Computed values

HfZrSe4 (I-4m2), +3% uniaxial strain along [001], other dimensions held by PBE => E(ε) − E(0) 2.021 meV/atom, uniaxial normal stress (compression negative) 0.797 GPa
ordered Sc0.5Al0.5N (P4/mmm) by r2SCAN => Hill shear modulus 183.8 GPa, Young's modulus E in the Hill approximation 436.2 GPa, c11 502.3 GPa, c12 56.71 GPa, c13 139.7 GPa
ordered Cd0.5Zn0.5Se (P3m1), +1% uniaxial strain parallel to [0001] by PET-MAD-S 1.6 (machine-learned potential) => V/N 25.8 A^3/atom
CsMnTiF6 (Imma) by PBE+U => V/N 17.8 A^3/atom
AlCuPt2 (P4/mmm), -1% (100) biaxial strain by EAM (force field) => V/N 13.9 A^3/atom
Cd4SSe2Te (P3m1) by MACE-MPA-0 (machine-learned potential) => ΔH_f -0.58 eV atom⁻¹
SnC (P6_3mc), +1% (0001) biaxial strain by PBEsol => directionally averaged hole effective mass (harmonic mean) 0.213 m_e, E(ε) − E(0) 2.918 meV/atom, mean in-plane stress σ_∥ (positive = tensile) 3.200 GPa
SnZrNbSe6, free-standing 2D crystal by PBEsol => electron work function 5.47 eV
CdGeO2 (P4mm) by rev-vdW-DF2 => CBM effective mass 0.55 m_e
cubic perovskite AlBiO3 (Pm-3m) by HSE06+D3(BJ) => calculated direct band gap 2.943 eV
NiRuI6, free-standing 2D crystal by PBE => net spin moment 0.00 μ_B/atom
AlBN2 (P-6m2), under an applied pressure of 3 GPa by GW (G0W0 from PBE) => calculated direct band gap 3.312 eV
Nb2TaRb3O9 (Cm) by PBEsol => directionally averaged hole effective mass (harmonic mean) 1.869 m_e
BiGaO3 (R-3c) by SevenNet-0 (machine-learned potential) (remark: without LO-TO splitting) => highest Γ-point phonon frequency 651 cm^-1
Zn2MgO3 (I-4m2), +1.2% (001) biaxial strain by vdW-DF-C09 (remark: without LO-TO splitting) => highest Γ-point phonon frequency 586 cm^-1
Ba3SrO2I4 (Cm) by MACE-MPA-0 (machine-learned potential) => ΔH_f -2.33 eV atom⁻¹